Computed values

r²SCAN+rVV10 gives a short-circuited Mo(110)/Hf0.5Zr0.5O2(001)/Mo(110) capacitor with a polar Pca2_1 film (8 cation planes thick, ordered alloy, bcc Mo strained to fit the film, single domain, polarization counted from cubic fluorite, with In in place of all the outermost cations and 1/2 O removed for each outermost cation at its top interface, polarized away from the top interface, at the interface that the polarization points away from) (remark: not checked against measurements; an interface reacted; the film reconstructed here) an areal density of O(film)–Mo(electrode) contacts of 15.1 per nm², a length of the shortest contact between oxygen in the film and molybdenum in the electrode of 2.03 Å, an average O(film)–Mo(electrode) contact distance of 2.10 Å, an areal density of In(film)–Mo(electrode) contacts of 18.9 per nm², a length of the shortest contact between indium in the film and molybdenum in the electrode of 2.85 Å and an average In(film)–Mo(electrode) contact distance of 3.10 Å.